Computed values

| formula | space group | system | method | remark | result |
|---|---|---|---|---|---|
| monoclinic titanium tin selenide (TiSnSe$_{4}$) | C2/m, No. 12 | biaxial ε$_{∥}$ = +1.2%, (100) plane | rVV10 | - | density of states within about 0.2 eV of the Fermi level 0.406 states/eV per atom; energy relative to the unstrained cell 1.745 meV/atom; mean in-plane stress, positive in tension 0.944 GPa |
| cubic Nb$_{2}$TiMo intermetallic | Fm-3m, No. 225 | with the lattice vectors of Nb$_{2}$WMo | DFT-HSE06 | - | density of states within about 0.2 eV of the Fermi level 1.195 states/eV per atom; mean Fermi velocity 5.362 10⁵ m/s |
| tetragonal CdSn$_{3}$ intermetallic | I4/mmm, No. 139 | with the lattice vectors of InSn$_{3}$ | DFT-PBEsol | doubtful | density of states within about 0.2 eV of the Fermi level 0.521 states/eV per atom; mean Fermi velocity 9.923 10⁵ m/s |
| cubic silver copper antimonide (AgCuSb) | F-43m, No. 216 | -4.5% biaxial (001) strain at constant perpendicular cell length | DFT (LDA) | - | density of states within about 0.2 eV of the Fermi level 0.310 states/eV per atom; mean Fermi velocity 10.47 10⁵ m/s |
| Pt2Pd2Mg | Immm | - | DFT-PBEsol | - | density of states within about 0.2 eV of the Fermi level 1.004 states/eV per atom; shear modulus (Hill average) 70.54 GPa; Young's modulus (Hill average) 188.4 GPa; Poisson's ratio (Hill average) 0.336; longitudinal speed of sound in a polycrystal 4.525 km/s; transverse speed of sound in a polycrystal 2.249 km/s |
| tetragonal Ga$_{2}$SbBi | I-42d, No. 122 | - | revTPSS | - | density of states within about 0.2 eV of the Fermi level 0.035 states/eV per atom |
| orthorhombic Hf$_{3}$TiC$_{2}$N$_{2}$ | Pmm2, No. 25 | - | DFT-HSE06 | - | density of states within about 0.2 eV of the Fermi level 0.181 states/eV per atom |
| tetragonal CoCuSn$_{4}$ intermetallic | P4/mmm, No. 123 | - | mBEEF | - | density of states within about 0.2 eV of the Fermi level 0.389 states/eV per atom |
| tetragonal potassium strontium niobium oxide (KSrNb$_{2}$O$_{6}$) | P4/mmm, No. 123 | - | optB88-vdW+U | - | density of states within about 0.2 eV of the Fermi level 0.185 states/eV per atom |
| monoclinic Ag$_{2}$CuSn intermetallic | P2/m, No. 10 | with the lattice vectors of Ag$_{2}$CuAl | DFT (LDA) | - | density of states within about 0.2 eV of the Fermi level 0.278 states/eV per atom; mean Fermi velocity 10.41 10⁵ m/s |
| hexagonal Ti$_{4}$ZnC$_{2}$Sb | P-6m2, No. 187 | - | vdW-DF2 | - | density of states within about 0.2 eV of the Fermi level 0.653 states/eV per atom |
| tetragonal YSc$_{3}$In$_{4}$ intermetallic | I4/mmm, No. 139 | - | DFT-PBEsol | - | density of states within about 0.2 eV of the Fermi level 0.878 states/eV per atom; shear modulus (Hill average) 35.06 GPa; Young's modulus (Hill average) 90.14 GPa; elastic constant C11 100.3 GPa; elastic constant C12 41.03 GPa; elastic constant C13 64.55 GPa |
| tetragonal scandium titanium bismuth antimonide (Sc$_{2}$Ti$_{2}$BiSb) | I4mm, No. 107 | - | rVV10 | - | density of states within about 0.2 eV of the Fermi level 1.180 states/eV per atom |
| tetragonal LaB$_{2}$C$_{2}$ | P4/mbm, No. 127 | - | DFT-r2SCAN | - | density of states within about 0.2 eV of the Fermi level 0.185 states/eV per atom |
| monoclinic tantalum phosphide (TaP$_{4}$) | C2/c, No. 15 | - | DFT-r2SCAN | - | density of states within about 0.2 eV of the Fermi level 0.354 states/eV per atom |
| W3NbC2N2 | Pmm2 | - | rVV10 | - | density of states within about 0.2 eV of the Fermi level 0.280 states/eV per atom |